1. monoclinic ordered In0.125Al0.875N (Cm, monoclinic), phosphorus on the nitrogen site (P(N)), alloy with ordered site occupancy, 2a crystallographic site with 4 adjacent aluminum atoms, 1.94 Å away on average: HSE06 hybrid DFT emission width at 300 K (electron capture at charge +1) 0.59 eV
2. tetragonal ordered Ge0.25Si0.75 (P-4m2, tetragonal), copper on the germanium site (Cu(Ge)), alloy with ordered site occupancies: HSE06 hybrid DFT (remark: this method missed its lab check on levels) emission width at 300 K (electron capture at charge 0) 0.21 eV
3. ferroelectric lithium metaniobate, tungsten interstitial (W(i)): DD-RSH-CAM (remark: a lower state may be missing; an unsure finite-size correction; the guest may have taken a host atom's site; this method missed its lab check on levels) emission width at 300 K (hole capture at charge +5) 0.85 eV
4. cubic ordered In0.75Al0.25As (P-43m, cubic), tantalum on the aluminum site (Ta(Al)), alloy with ordered site occupancies: DD-RSH-CAM emission width at 300 K (electron capture at charge +2) 0.18 eV
5. zinc-blende boron nitride, tungsten interstitial (W(i)): HSE06 hybrid DFT (remark: a lower state may be missing; not converged with the cell's size; this method missed its lab check on levels) emission width at 300 K (electron capture at charge +1) 0.62 eV
6. cubic zinc telluride (F-43m, cubic), antimony on the tellurium site (Sb(Te)): DD-RSH-CAM (remark: not converged with the cell's size; a lower state may be missing; this method missed its lab check on levels) emission width at 300 K (electron capture at charge 0) 0.27 eV
7. tetragonal PbTiO3 (P4mm), interstitial Cr: HSE06 hybrid DFT (remark: a lower state may be missing; a less sure level; this method missed its lab check on levels) emission width at 300 K (electron capture at charge +3) 0.49 eV
8. alpha-quartz SiO2 (P3221), interstitial Cr: HSE06 hybrid DFT (remark: a lower state may be missing; this method missed its lab check on levels) emission width at 300 K (electron capture at charge +2) 0.79 eV
9. GaAl7N8 (Cm), Ni on Al's site, an ordered alloy, on the 2a site with 4 N neighbours at a mean 1.90 Å: HSE06 hybrid DFT (remark: this method missed its lab check on levels) emission width at 300 K (electron capture at charge 0) 0.58 eV
10. 1T-HfS2 (P-3m1), Ge on Hf's site: HSE06 hybrid DFT (remark: a charge may not be stable) emission width at 300 K (hole capture at charge -1) 0.37 eV
11. α-aluminium trifluoride (R-3c, rhombohedral), zinc on the aluminum site (Zn(Al)): HSE06 hybrid DFT (remark: a lower state may be missing; not checked against measurements) emission width at 300 K (electron capture at charge 0) 0.82 eV
12. orthorhombic zirconium(IV) oxide (Pca21, orthorhombic), palladium on the zirconium site (Pd(Zr)): HSE06 hybrid DFT emission width at 300 K (electron capture at charge -1) 0.69 eV
13. cubic boron monoarsenide, zirconium on the boron site (Zr(B)): DD-RSH-CAM (remark: this method missed its lab check on levels) emission width at 300 K (hole capture at charge 0) 0.27 eV
14. magnesium aluminium oxide spinel, nitrogen on the oxygen site (N(O)): HSE06 hybrid DFT (remark: not checked against measurements) emission width at 300 K (electron capture at charge 0) 0.86 eV
15. zinc-blende carborundum, barium on the carbon site (Ba(C)): HSE06 hybrid DFT emission width at 300 K (electron capture at charge +3) 0.31 eV
16. rutile germanium(IV) oxide, titanium on the germanium site (Ti(Ge)): HSE06 hybrid DFT (remark: this method missed its lab check on levels) emission width at 300 K (hole capture at charge -1) 0.68 eV
17. triclinic ordered Hf0.5Zr0.5O2 (P-1, triclinic), chromium on the hafnium site (Cr(Hf)), alloy with ordered site occupancies: HSE06 hybrid DFT (remark: this method missed its lab check on levels) emission width at 300 K (electron capture at charge 0) 0.77 eV
18. rutile TiO2 (P42/mnm), H on O's site: HSE06 hybrid DFT (remark: this method missed its lab check on levels) emission width at 300 K (hole capture at charge 0) 0.69 eV
19. cristobalite-like germanium(IV) selenide (I-42d, tetragonal), hydrogen on the selenium site (H(Se)): HSE06 hybrid DFT (remark: a charge may not be stable; this method missed its lab check on levels) emission width at 300 K (electron capture at charge 0) 0.42 eV
20. C (Fd-3m), P on C's site: HSE06 hybrid DFT (remark: this method missed its lab check on levels) emission width at 300 K (hole capture at charge 0) 0.24 eV
21. monoclinic ordered Sc0.125Al0.875N (Cm, monoclinic), oxygen on the nitrogen site (O(N)), ordered alloy, Wyckoff position 2a, neighbors: 3 Al + 1 Sc, mean distance 1.92 Å: HSE06 hybrid DFT (remark: a lower state may be missing; a charge may not be stable; this method missed its lab check on levels) emission width at 300 K (hole capture at charge 0) 0.74 eV
22. rhombohedral indium(II) selenide, nitrogen on the selenium site (N(Se)), at the 3a Wyckoff position with 3 In nearest neighbours, average distance 2.65 Å: HSE06 hybrid DFT (remark: not checked against measurements) emission width at 300 K (electron capture at charge 0) 0.23 eV
23. rhombohedral moly disulfide, ruthenium interstitial (Ru(i)): DD-RSH-CAM (remark: a lower state may be missing; a charge may not be stable; this method missed its lab check on levels) emission width at 300 K (electron capture at charge +1) 0.16 eV
24. wurtzite gallium mononitride, iron interstitial (Fe(i)): HSE06 hybrid DFT (remark: a lower state may be missing; this method missed its lab check on levels) emission width at 300 K (hole capture at charge +1) 0.52 eV